Calculated properties

[r2SCAN] HfTi₃O₈ in Immm, uniaxially strained by +1.5% along [010]: direction-averaged hole mass mh (harmonic mean) = 3.076 m_e